We ran r²SCAN on orthorhombic MgCdHgSe3 [Imm2] and found that its hole eff. mass (directional harmonic avg.) is 0.266 m_0. When MAX-phase Mo2GaC is calculated with LDA (VWN), the density of states within about 0.2 eV of the Fermi energy is 0.574 states/eV per atom. We ran WC on tetragonal V2PtGa [P4/mmm] (remark: doubtful: it includes the strain energy of another functional's geometry) and found that its formation energy per atom is -0.41 eV per atom. When W2AuPd3 [Pmm2] is calculated with EAM (force field) (remark: without LO-TO splitting), the highest phonon wavenumber at q = 0 (without LO–TO splitting) is 175 cm^-1.